Task: estimate the MACE-MPA-0 (machine-learned potential) result for rhombohedral AlGaO3 in R3c, No. 161 ((11-20) in-plane biaxial strain of -1%).
Answer: volume per atom 9 Å3/atom

Task: estimate the GGA-PBE result for CaLaAl2O6 in Fm-3m.
Answer: compression modulus 175 GPa